First-principles data

rutile SnO2 (P42/mnm), Sb on Sn's site / r2SCAN with HSE06 band edges (remark: a further charge may be stable; this method missed its lab check) / highest thermodynamically stable charge state: 1 e / lowest stable net charge: 0.00 e
Si (silicon), aluminum interstitial (Alᵢ), chemical potentials referenced to the elemental phases / r2SCAN with HSE06 band edges (remark: a lower state may be missing; not checked against measurements) / defect formation energy with E_F halfway between the VBM and CBM: 2.79 eV / energetically most favorable charge state, Fermi level halfway between VBM and CBM: 1 e
A-lanthana, substitutional vanadium on the lanthanum site / G0W0@r2SCAN + r2SCAN relaxation energies (remark: less sure for a partly filled d or f shell; r2SCAN misplaces the host's 4f levels; the host's gap may be too narrow; not converged with the cell's size; not checked against measurements) / double donor level (+2/+1) above E_v: 2.64 eV
interstitial O at the asymmetric 52.2° grain boundary (3 -4 0)/(2 -11 10) (Σ75) in bcc Mo, site ranked 104 of 142 from the most stable by a learned potential, 0.67 solute atoms per nm² / RPBE (remark: not checked against measurements) / segregation energy E_seg, referenced to the lowest-energy site in bulk Mo (negative means segregation is favorable): -0.92 eV
gaseous MgCl(NEt2), name: chloro(diethylamido)magnesium / ωB97M-V//ωB97X-D3(BJ) / Mg(3s) character of the attached electron's orbital at the anion's equilibrium geometry: 59 % / Cl(3p) character of the attached electron's orbital at the anion's equilibrium geometry: 5 % / proportion of the added electron's orbital lying outside the occupied shells of the free atoms at the optimized anion geometry: 27 % / rms radius of the added electron's orbital at the anion equilibrium geometry: 2.4 Å
the gas-phase ion-pair formation e⁻ + CoI3 → CoI2⁺ + I⁻ + e⁻ / CCSD(T)//ωB97X-D3(BJ) (remark: not checked against measurements; some of this molecule's thresholds have a large triples correction; a ground state's spin is unsure) / thermochemical reaction threshold ΔE(0 K): 7.43 eV
Ru single atom + V_S(top) in free-standing 1T-TiS₂ monolayer / rev-vdW-DF2 on r2SCAN+rVV10 geometries (remark: the same calculation in r2SCAN+rVV10 missed its lab check) / penetration transition-state energy vs. free atom: -4.14 eV / E_TS for penetration vs. adatom on the pristine sheet: 1.28 eV
amorphous InGaZnO4 (cooled at 270 K/ps), O atom (bonded to 1 In, 1 Ga and 2 Zn; 2.83 Å from the defect) at an O vacancy holding two H (charge 0; as two H on metals; the missing O was bonded to 2 In and 2 Zn; nearest metals Zn at 1.8 Å, Zn at 2.0 Å, In at 2.2 Å, Ga at 3.4 Å and Ga at 3.5 Å) / HSE06 on r2SCAN geometries (remark: such values missed their lab check; a learned potential made the glass; includes a lasting rearrangement of the glass) / ¹⁷O quadrupole coupling constant (C_Q): 1.23 MHz
transition state of the gas-phase silylation Si(CH3)3(N(CH3)2) + Si2H6 → CH3N(CH3)Si(CH3)2SiH3 + SiH3CH3, along the singlet reaction coordinate / ωB97X-D3(BJ) / imaginary-mode wavenumber (magnitude): 367 cm⁻¹ / length of the additional Si–Si bond between the two reactants: 2.73 Å / Mayer bond order for the extra Si-Si bond linking the two reactants: 0.30 / overall charge on the first reactant's atoms by Hirshfeld (stockholder) partitioning: 0.26 e
sapphire (aluminum oxide), substitutional magnesium on the aluminum site (Mg_Al), -1 charge state, 1 × 10²⁰ defects per cm³, excluding scattering by free carriers, isotropic average / r2SCAN + T-matrix and Boltzmann transport (remark: this method missed its lab check on dopants that give free carriers; the defect's scattering is probably a little low) / lattice thermal conductivity reduction at 300 K: 3.7 % / Δ(1/κ) at 300 K: 0.98 m K/kW
m-hafnia, substitutional phosphorus on the hafnium site (P_Hf), total magnetic moment 0 μB for q = +1 and 1 μB for q = 0, metastable configuration at q = +1 / DFT-r2SCAN (remark: one charge is never the lowest (negative U)) / generalized coordinate change ΔQ, charge states +1/0: 6.46 amu^½ Å / maximum atomic displacement between charge states +1 and 0: 0.78 Å
B + Mn system (two neutral atoms in free space), lowest-energy state found, with respect to the isolated atoms / scalar-relativistic PBE0 (remark: not checked against measurements) / interatomic potential at 0.8 Å: 51.44 eV / interatomic potential at 0.9 Å: 29.59 eV / interatomic potential at 1 Å: 16.67 eV / interatomic potential at 1.1 Å: 9.206 eV / interatomic potential at 1.2 Å: 4.819 eV / interatomic potential at 1.3 Å: 2.231 eV
adsorbate-free TiN(100), ordered monolayer of the phosphonic acid C8H19O3P (R-PO(OH)2 → RPO3* + H2, R = octyl), areal density 3.74 nm⁻², 1-molecule supercell / rev-vdW-DF2 (remark: this kind of calculation missed its lab check) / monolayer thickness (top atom of the uncoated surface to top atom of the molecules, excluding H): 9.9 Å
the aqueous equilibrium [Si(OH)4] + C2H4O3 ⇌ [Si(C2H2O3)(OH)2(H2O)] + H2O, ligand, in any protonation state: glycolate / ωB97M-V/SMD//B3LYP-D4 with 12 explicit outer waters (remark: not checked against measurements, and ωB97M-V/SMD's mean absolute error on binding constants is 1.8 log units) / common logarithm of the reaction equilibrium constant at 25 °C: -0.1 / standard free energy of reaction (ΔG°_r, 25 °C): 0.8 kJ mol⁻¹
ZrO2 (P42/nmc), Re on Zr's site / r2SCAN with HSE06 band edges / zero-phonon transition energy for electron capture by the q = +2 defect: 3.10 eV / E_rel (e⁻ capture at q = +2): 0.96 eV / average vibrational quantum for electron capture by a centre of charge +2: 74 meV / classical barrier for electron capture by multiphonon emission at a center of charge +2: 1.20 eV / luminescence band width at 300 K for capture of an electron by the defect with charge +2: 0.66 eV
Si nitride Si-N bond cleavage by OH⁻ (Si(NH₂)₃-NHSiH₃ cluster, aqueous phase), associative pathway, 3 additional explicit waters, etchant concentration 1 mol/L / ωB97M-V/SMD//B3LYP-D4 (remark: this method missed its lab check; ωB97M-V's Si-N barriers are far below those from measured etch rates) / gas-phase electronic energy component of the Gibbs free energy of activation at 25 °C: -38.2 kJ mol⁻¹ / solvation contribution to the Gibbs free energy of activation (implicit solvent, 25 °C): 27.2 kJ mol⁻¹ / zero-point vibrational energy (ZPVE) contribution to the Gibbs energy of activation at 25 °C: 14.7 kJ mol⁻¹ / ΔH‡_thermal (25 °C, excl. ZPE): -8.2 kJ mol⁻¹ / −TΔ‡S (25 °C): 71.4 kJ mol⁻¹
Ge (Fd-3m), in uniaxial strain normal to (110), lateral lattice held / DFT-r2SCAN / strain energy at 1.2% tensile strain: 1.6 meV/atom / strain energy at 3% tensile strain: 9.4 meV/atom / strain energy at 6% tensile strain: 34.5 meV/atom / strain energy at 9% tensile strain: 72.4 meV/atom / strain energy at 12% tensile strain: 119.8 meV/atom / strain energy at 15% tensile strain: 174.7 meV/atom
in-layer S_int in 2H-WS₂ (free-standing monolayer, ε_xx = ε_yy = +2%) / rev-vdW-DF2 (remark: the same atoms are lower as another defect; one charge is never the lowest in HSE06 (negative U); such values missed their lab check) / acceptor level (0/-1) above E_v: 2.00 eV / acceptor level (0/-1) below E_c: -0.55 eV / (0/-1) transition level referenced to vacuum: -3.86 eV
α-quartz SiO2 (P3221), Ge on Si's site next to N on O's site, charge 0, spin 1/2, about C1 symmetry, nucleus: O with 1 Si at 1.61 Å and 1 Ge at 1.73 Å, 2.84 Å from the atom with the most spin / r2SCAN on HSE06 geometries (remark: in a test radical the isotropic part was over 25% off the all-electron value) / ¹⁷O isotropic hyperfine coupling constant: -9.54 MHz / anisotropic ¹⁷O hyperfine coupling constant b (A∥ = a + 2b): -4.09 MHz
bare Ru(0001) versus amorphous SiO2 with 4.1 OH per nm², initial uptake of tricarbonyl(2,3-dimethylbutadiene)ruthenium after the inhibitor trimethoxy(propyl)silane (100 Pa; a layer with a one-molecule gap in each cell wherever it stays), precursor at 10 Pa / transition-state theory on optB88-vdW//r2SCAN+rVV10 (no better than guessing on published processes) (remark: r2SCAN+rVV10 missed its lab check on sticking probabilities; first steps on ideal surfaces, not a film's selectivity; one patch of a glass that a learned potential made; the slab has a lower form; this approach missed its lab check on selectivity; uptake on Ru(0001) is rough) / log10 uptake rate on Ru(0001) minus log10 uptake rate on SiO₂ at 250 °C: 16.5 / log10 uptake rate on Ru(0001) minus log10 uptake rate on SiO₂ at 350 °C: 15.0
anatase TiO₂:Be,Ta (1 Be and 2 Ta at Ti sites, 8-formula-unit cell), energetically preferred among sampled configurations, mechanically free, P1 structure, axes a ≤ b of the anatase parent cell / DFT (LDA) (remark: not checked against measurements; includes local shifts around the defects) / polar displacement parallel to a averaged over titanium sites: 0.006 Å / mean polar displacement Δ_Ti along b: 0.016 Å / average polar displacement of Ti along c: 0.013 Å
β-gallium(III) oxide (C2/m), vacancy-lithium pair (Vac_O–Li_Ga), most stable geometry for each charge state / DFT-r2SCAN (remark: not checked against measurements) / relaxation volume ΔV_rel of the +1 charge state, Fermi energy at the valence band edge: 2.6 Å³ / trace of the relaxation volume tensor for q = +1, E_F at the CBM: 9.8 Å³
bare Ru(0001), reaction Ru(C6H6)(chd) → Ru(chd)* + C6H6* (Ru(C6H6)(chd) = (benzene)(1,3-cyclohexadiene)ruthenium) at a full inhibitor layer of bis(dimethylamino)dimethylsilane (bound by SiMe2(NMe2)2 → SiC6H17N2* + ½ H2; 1.9 per nm²), 1.57 nm² cell, gas at 10 Pa / transition-state theory on rev-vdW-DF2//r2SCAN+rVV10 (remark: not checked against measurements; a higher saddle may lie on the way; an unconfirmed saddle; the inhibitors move aside, over an unknown barrier; the product can fall back, so it assumes a further step that takes 1 s; with estimated vibrations) / lg(r_net / s⁻¹) per site, competing pathways excluded, T = 150 °C: -8.3 / lg(r_net / s⁻¹) per site, competing pathways excluded, T = 250 °C: -8.0 / lg(r_net / s⁻¹) per site, competing pathways excluded, T = 350 °C: -9.0
NH₃ on Al-terminated θ-CuAl₂(001) / r2SCAN+rVV10//rev-vdW-DF2 (remark: the same calculation in rev-vdW-DF2 missed its lab check on binding energies) / ΔG_ads (harmonic approximation, 200 °C, 10 Pa): 0.12 eV / ΔG_ads (harmonic approximation, 300 °C, 10 Pa): 0.34 eV / ΔG_ads (harmonic approximation, 400 °C, 10 Pa): 0.56 eV